Computed values

ZnSnAs2 [P3m1], (11-20) surface, 6.3 Å film by DFT-PBE → nearest-neighbor distance averaged over all atoms 2.518 Å, geometric slab thickness excluding atomic radii 4.609 Å, minimum nearest-neighbour distance 2.444 Å
BC₅Li [Amm2, #38], (010) surface plane, d_slab = 3.8 Å by DFT-PBE → nearest-neighbor distance averaged over all atoms 1.455 Å, geometric slab thickness excluding atomic radii 2.563 Å, minimum nearest-neighbour distance 1.252 Å
3R-niobium disulfide, 2D slab, 2-layer stack by PBE+D3(BJ) → nearest-neighbor distance averaged over all atoms 2.468 Å, out-of-plane distance between the outermost atoms 9.076 Å, average spacing between adjacent layers 5.937 Å
Na3I2Br [P-6m2], (11-20) surface, 4.3 Å film by DFT-PBEsol → nearest-neighbor distance averaged over all atoms 2.924 Å, geometric slab thickness excluding atomic radii 2.723 Å, minimum nearest-neighbour distance 2.815 Å
intermetallic CoCuAl₂ [P4/mmm, #123], (110) surface plane, d_slab = 4.0 Å by DFT-PBEsol → nearest-neighbor distance averaged over all atoms 2.471 Å, geometric slab thickness excluding atomic radii 2.071 Å, minimum nearest-neighbour distance 2.441 Å
copper (Cu), (110)-oriented slab, thickness ~10 Å, Fe replacing the outermost Cu atoms by DFT-PBEsol → nearest-neighbor distance averaged over all atoms 2.488 Å, out-of-plane distance between the outermost atoms 8.762 Å, nearest-neighbour separation between a substitutional atom and the host film 2.473 Å
ZrSnS₄ (zirconium tin sulfide) [P2/m, #10], 2D slab, 3-layer stack by r2SCAN+rVV10 → nearest-neighbor distance averaged over all atoms 2.556 Å, out-of-plane distance between the outermost atoms 14.78 Å, average spacing between adjacent layers 5.933 Å
wurtzite cadmium selenide [P6₃mc, #186], (10-10) surface plane, d_slab = 18.6 Å by DFT-PBEsol → nearest-neighbor distance averaged over all atoms 2.603 Å, geometric slab thickness excluding atomic radii 16.61 Å, minimum nearest-neighbour distance 2.517 Å
monoclinic LiO₂Y, (010) surface plane, d_slab = 12.2 Å by DFT-PBEsol → nearest-neighbor distance averaged over all atoms 1.963 Å, geometric slab thickness excluding atomic radii 10.37 Å, minimum nearest-neighbour distance 1.828 Å
Sn4P3 [R-3m], (10-11) surface, 6.9 Å film by DFT-PBE → nearest-neighbor distance averaged over all atoms 2.669 Å, geometric slab thickness excluding atomic radii 5.639 Å, minimum nearest-neighbour distance 2.603 Å
AsFe₂PSe₆ [Cm, #8], 2D slab, 2-layer stack by rev-vdW-DF2 (remark: doubtful) → nearest-neighbor distance averaged over all atoms 2.320 Å, out-of-plane distance between the outermost atoms 9.234 Å, average spacing between adjacent layers 6.144 Å
Bi₂SeTe₂ [R3m, #160], 2D slab, 2-layer stack by PBE+D3(BJ) → nearest-neighbor distance averaged over all atoms 3.022 Å, out-of-plane distance between the outermost atoms 17.34 Å, average spacing between adjacent layers 9.918 Å